First-principles data

We ran HSE06 hybrid DFT on polar orthorhombic (Pca21) HfO2 with In on 6.25% of the cation sites and Nb on 6.25% of the cation sites (stress-free, one quasi-random Hf28In2Nb2O64 cell) (remark: not checked against measurements) and found that its B_VRH is 206 GPa and its arithmetic mean of the Voigt and Reuss shear moduli is 112 GPa.

We ran r2SCAN+rVV10 on Hf0.5Zr0.5O2 (polar orthorhombic, No. 29) doped with Gd and Ta on 6.25% and 6.25% of the cation sites respectively (fully relaxed, single Hf14Zr14Gd2Ta2O64 SQS) (remark: not checked against measurements) and found that its B_VRH is 214 GPa and its arithmetic mean of the Voigt and Reuss shear moduli is 110 GPa.

When polar orthorhombic (Pca21) HfO2 with La on 18.8% of the cation sites and compensating vacancies on 4.69% of the O sites (stress-free, one quasi-random Hf26La6O61 cell) is calculated with DFT-LDA (remark: not checked against measurements; the polar phase is strongly distorted), the B_VRH is 202 GPa and the arithmetic mean of the Voigt and Reuss shear moduli is 87 GPa.

We ran r2SCAN+rVV10 on ZrO2:Ni (Pca2₁, 9.38% cation-site substitution, 4.69% of O sites vacant for charge balance) (fully relaxed, single Zr29Ni3O61 SQS) (remark: not checked against measurements) and found that its B_VRH is 179 GPa and its arithmetic mean of the Voigt and Reuss shear moduli is 78 GPa.

We ran r2SCAN meta-GGA on ZrO2:La (Pca2₁, 12.5% cation-site substitution, 3.12% of O sites vacant for charge balance) (fully relaxed, single Zr28La4O62 SQS) (remark: not checked against measurements; the polar phase is strongly distorted) and found that its B_VRH is 182 GPa and its arithmetic mean of the Voigt and Reuss shear moduli is 79 GPa.

When polar orthorhombic (Pca21) HfO2 with Al on 6.25% of the cation sites and compensating vacancies on 1.56% of the O sites, with the dopants filling adjacent cation planes in turn, normal to the polar phase's c axis (stress-free, Hf30Al2O63 cell) is calculated with DFT (PBEsol) (remark: not checked against measurements), the B_VRH is 203 GPa and the arithmetic mean of the Voigt and Reuss shear moduli is 102 GPa.

When P42/nmc Hf0.5Zr0.5O2 containing 12.5 cation% Y, 6.25 cation% Ce and compensating vacancies on 3.12% of O sites (fully relaxed, single Hf13Zr13Y4Ce2O62 SQS) is calculated with r2SCAN+rVV10 (remark: not checked against measurements; the tetragonal cell is distorted, and is tetragonal only on average; nearer to cubic than to tetragonal), the B_VRH is 214 GPa and the arithmetic mean of the Voigt and Reuss shear moduli is 87 GPa.

We ran r2SCAN+rVV10 on polar orthorhombic HfO2 doped with 6.25% Si (cation-site basis), dopant-ordered by filling adjacent cation planes perpendicular to the Pca2_1 c axis in turn (unstrained Hf30Si2O64 supercell) (remark: not checked against measurements; uncertain, as one strain is very soft) and found that its B_VRH is 206 GPa and its arithmetic mean of the Voigt and Reuss shear moduli is 97 GPa.

When polar o-HfO2 with 6.25% of the cations replaced by Ce (fully relaxed, single Hf30Ce2O64 SQS) is calculated with DFT-LDA (remark: not checked against measurements), the B_VRH is 235 GPa and the arithmetic mean of the Voigt and Reuss shear moduli is 114 GPa.

We ran r2SCAN+rVV10 on P42/nmc-phase Hf0.25Zr0.75O2 with 6.25% O-site vacancies left uncompensated (fully relaxed, single Zr24Hf8O60 SQS) (remark: not checked against measurements) and found that its B_VRH is 195 GPa and its arithmetic mean of the Voigt and Reuss shear moduli is 69 GPa.

We ran r2SCAN+rVV10 on polar orthorhombic (Pca21) HfO2 with Mo on 6.25% of the cation sites and compensating vacancies on 3.12% of the cation sites (stress-free, one quasi-random Hf29Mo2O64 cell) (remark: not checked against measurements) and found that its B_VRH is 191 GPa and its arithmetic mean of the Voigt and Reuss shear moduli is 107 GPa.

When HfO2 (polar orthorhombic, No. 29) doped with In and Nb on 3.12% and 3.12% of the cation sites respectively (fully relaxed, single Hf30InNbO64 SQS) is calculated with r2SCAN meta-GGA (remark: not checked against measurements), the B_VRH is 215 GPa and the arithmetic mean of the Voigt and Reuss shear moduli is 115 GPa.

We ran DFT (PBEsol) on HfO2:Be (Pca2₁, 9.38% cation-site substitution, 4.69% of O sites vacant for charge balance) (fully relaxed, single Hf29Be3O61 SQS) (remark: not checked against measurements; the polar phase is strongly distorted; a more distorted form of the stress-free polar phase is lower) and found that its B_VRH is 191 GPa and its arithmetic mean of the Voigt and Reuss shear moduli is 83 GPa.

When polar orthorhombic (Pca21) Hf0.5Zr0.5O2 with La on 6.25% of the cation sites, Ce on 3.12% of the cation sites and compensating vacancies on 1.56% of the O sites (stress-free, one quasi-random Zr15Hf14La2CeO63 cell) is calculated with DFT (PBEsol) (remark: not checked against measurements), the B_VRH is 200 GPa and the arithmetic mean of the Voigt and Reuss shear moduli is 94 GPa.

We ran r2SCAN+rVV10 on Hf0.5Zr0.5O2:Sc (Pca2₁, 18.8% cation-site substitution, 4.69% of O sites vacant for charge balance) (fully relaxed, single Hf13Zr13Sc6O61 SQS) (remark: not checked against measurements; the polar phase is strongly distorted; a more distorted form of the stress-free polar phase is lower; uncertain, as one strain is very soft) and found that its B_VRH is 210 GPa and its arithmetic mean of the Voigt and Reuss shear moduli is 88 GPa.

We ran DFT (PBEsol) on polar orthorhombic (Pca21) ZrO2 with Al on 12.5% of the cation sites and compensating vacancies on 3.12% of the O sites, with the dopants filling adjacent cation planes in turn, normal to the polar phase's a axis (stress-free, Zr28Al4O62 cell) (remark: not checked against measurements; the polar phase is strongly distorted) and found that its B_VRH is 194 GPa and its arithmetic mean of the Voigt and Reuss shear moduli is 74 GPa.

We ran r2SCAN+rVV10 on ZrO2 (polar orthorhombic, No. 29) doped with Sc and Mo on 6.25% and 3.12% of the cation sites respectively (fully relaxed, single Zr29Sc2MoO64 SQS) (remark: not checked against measurements) and found that its B_VRH is 195 GPa and its arithmetic mean of the Voigt and Reuss shear moduli is 105 GPa.

We ran r2SCAN+rVV10 on ZrO2:(Gd,F) in the polar Pca2₁ phase, 6.25% cation-site Gd and 3.12% anion-site F (fully relaxed, single Zr30Gd2O62F2 SQS) (remark: not checked against measurements) and found that its B_VRH is 206 GPa and its arithmetic mean of the Voigt and Reuss shear moduli is 103 GPa.

When polar orthorhombic (Pca21) ZrO2 with La on 12.5% of the cation sites and F on 6.25% of the anion sites (stress-free, one quasi-random Zr28La4O60F4 cell) is calculated with DFT-LDA (remark: not checked against measurements), the B_VRH is 207 GPa and the arithmetic mean of the Voigt and Reuss shear moduli is 91 GPa.

We ran r2SCAN+rVV10 on Pca21-phase Hf0.5Zr0.5O2 doped with 3.12% Y and 3.12% Ga (cation-site basis) and containing 1.56% compensating O vacancies (O-site basis) (fully relaxed, single Hf15Zr15YGaO63 SQS) (remark: not checked against measurements) and found that its B_VRH is 214 GPa and its arithmetic mean of the Voigt and Reuss shear moduli is 102 GPa.

We ran r2SCAN+rVV10 on antimony-doped ZrO2, monoclinic P21/c polymorph, 6.25% cation-site substitution, 1.56% of O sites vacant as compensation (fully relaxed, single Zr30Sb2O63 SQS) (remark: not checked against measurements) and found that its B_VRH is 152 GPa and its arithmetic mean of the Voigt and Reuss shear moduli is 86 GPa.

We ran DFT-LDA on polar orthorhombic (Pca21) HfO2 with Pr on 12.5% of the cation sites and compensating vacancies on 3.12% of the O sites (stress-free, one quasi-random Hf28Pr4O62 cell) (remark: not checked against measurements; the polar phase is strongly distorted) and found that its B_VRH is 219 GPa and its arithmetic mean of the Voigt and Reuss shear moduli is 95 GPa.

When polar orthorhombic (Pca21) HfO2 with Gd on 6.25% of the cation sites, Sc on 6.25% of the cation sites and compensating vacancies on 3.12% of the O sites (stress-free, one quasi-random Hf28Gd2Sc2O62 cell) is calculated with r2SCAN+rVV10 (remark: not checked against measurements), the B_VRH is 217 GPa and the arithmetic mean of the Voigt and Reuss shear moduli is 102 GPa.

We ran r2SCAN+rVV10 on Hf0.5Zr0.5O2:Sm (Pca2₁, 18.8% cation-site substitution, 4.69% of O sites vacant for charge balance) (fully relaxed, single Hf13Zr13Sm6O61 SQS) (remark: not checked against measurements; the polar phase is strongly distorted; a more distorted form of the stress-free polar phase is lower) and found that its B_VRH is 195 GPa and its arithmetic mean of the Voigt and Reuss shear moduli is 81 GPa.

We ran r2SCAN+rVV10 on polar orthorhombic (Pca21) HfO2 with Y on 6.25% of the cation sites, compensating vacancies on 1.56% of the O sites and uncompensated vacancies on 3.12% of the O sites (stress-free, one quasi-random Hf30Y2O61 cell) (remark: not checked against measurements; an electronic state is unsure) and found that its B_VRH is 213 GPa and its arithmetic mean of the Voigt and Reuss shear moduli is 108 GPa.

When HfO2:Zn (Pca2₁, 9.38% cation-site substitution, 4.69% of O sites vacant for charge balance) (fully relaxed, single Hf29Zn3O61 SQS) is calculated with HSE06 hybrid DFT (remark: not checked against measurements), the B_VRH is 196 GPa and the arithmetic mean of the Voigt and Reuss shear moduli is 91 GPa.

We ran DFT (PBEsol) on polar orthorhombic (Pca21) HfO2 with Y on 12.5% of the cation sites and compensating vacancies on 3.12% of the O sites (stress-free, one quasi-random Hf28Y4O62 cell) (remark: not checked against measurements) and found that its B_VRH is 203 GPa and its arithmetic mean of the Voigt and Reuss shear moduli is 87 GPa.

We ran HSE06 hybrid DFT on Hf0.5Zr0.5O2:Zn (Pca2₁, 9.38% cation-site substitution, 4.69% of O sites vacant for charge balance) (fully relaxed, single Zr15Hf14Zn3O61 SQS) (remark: not checked against measurements) and found that its B_VRH is 193 GPa and its arithmetic mean of the Voigt and Reuss shear moduli is 86 GPa.

We ran DFT (PBEsol) on HfO2 (polar orthorhombic, No. 29) doped with Gd and Nb on 6.25% and 6.25% of the cation sites respectively (fully relaxed, single Hf28Gd2Nb2O64 SQS) (remark: not checked against measurements) and found that its B_VRH is 212 GPa and its arithmetic mean of the Voigt and Reuss shear moduli is 107 GPa.

We ran r2SCAN+rVV10 on polar orthorhombic (Pca21) HfO2 with Y on 3.12% of the cation sites and Nb on 3.12% of the cation sites (stress-free, one quasi-random Hf30YNbO64 cell) (remark: not checked against measurements) and found that its B_VRH is 224 GPa and its arithmetic mean of the Voigt and Reuss shear moduli is 119 GPa.

We ran DFT-LDA on polar orthorhombic (Pca21) HfO2 with Y on 12.5% of the cation sites and Nb on 12.5% of the cation sites (stress-free, one quasi-random Hf24Y4Nb4O64 cell) (remark: not checked against measurements) and found that its B_VRH is 221 GPa and its arithmetic mean of the Voigt and Reuss shear moduli is 111 GPa.

We ran r2SCAN meta-GGA on polar orthorhombic HfO2 doped with 50% Zr (cation-site basis), dopant-ordered by filling adjacent cation planes perpendicular to the Pca2_1 c axis in turn (unstrained Hf16Zr16O64 supercell) (remark: not checked against measurements) and found that its B_VRH is 214 GPa and its arithmetic mean of the Voigt and Reuss shear moduli is 113 GPa.